Computed values

| formula | symmetry | case | functional | remark | formation energy E_f [eV] |
|---|---|---|---|---|---|
| Pt2GeSi | #6 | neutral Si_Ge (site 2 of 4), 32-atom simulation cell, with respect to the elemental phases | PET-OMat-S (machine-learned potential) | - | -0.24 |
| CaCl2-type SiO2 | Pnnm | neutral O interstitial, under +0.8% of biaxial strain in the (100) plane, 24-atom cell, O-rich | PBE | doubtful: it includes the strain energy of another functional's geometry | 5.69 |